Computed values

r2SCAN meta-GGA run on LaIrCu (Pnma) finished: net spin moment = 0.00 μ_B/atom
r2SCAN+rVV10 run on Sr₂Au₂Bi (P4/mbm) finished: net spin moment = 0.00 μ_B/atom
r2SCAN meta-GGA run on Tl3ErSe3 (R-3) (remark: 4f moments left out) finished: net spin moment = 0.00 μ_B/atom
r2SCAN0 run on Ag₈Bi₇RuF₃₂ (I4/mmm) (remark: the magnetic order is undecided) finished: net spin moment = 0.10 μ_B/atom